1. LiAsTeO6 (P-31c), ion: Li, by: vacancy, directions: 1: a learned potential (on structures that it relaxed and DFT didn't) Em(V_Li) along the lowest-barrier path (MLIP) 1.05 eV